Computed values

crystal	space group	case	functional	remark	total magnetic moment per cell [μB]	largest atomic spin magnetic moment [μB]
BGaIn2P4	Pm	Li_i[0], calculated in a cell of 32 atoms	r2SCAN	doubtful: the moment doesn't fit the electron count, so bands are partly filled on this k-mesh	0.836	0.248